First-principles data

r²SCAN gives Zr6N5 [C2/m] a mean atomic volume of 13 Å³ per atom.